First-principles data

formula, space group, method, remark, total magnetic moment per atom [μ_B/atom]
VK₂OF₅, #15, r2SCAN, -, 0.00
KLaRu2O6, P4/mmm, r2SCAN, doubtful, 0.00